First-principles data

| Compound | Space group | System | Theory | Result | experiment |
|---|---|---|---|---|---|
| NaCl-type SrO | - | Ti_Sr center, 1 in every 16 substituted | DFT-HSE06 | theoretical width of the largest electronic gap close to EF 3.641 eV; theoretical E_gap (HOMO-LUMO) 0.000 eV; total magnetic moment per cell 2 μB; highest spin moment of any atom 1.389 μB | undoped SrO (Fm-3m): band gap 5.8 eV |
| Au2Pt2Mg7 | Imm2 | Li_Mg center (next to 1 Au, 8 Mg and 3 Pt), 2.86% Li substitution | DFT-r2SCAN | a 4.330 angstrom; b-axis lattice constant 12.35 angstrom; unit-cell edge length c 7.425 angstrom; average distance from the dopant site to its 12 nearest neighbors 2.898 angstrom; relative change in volume per atom -0.629 % | - |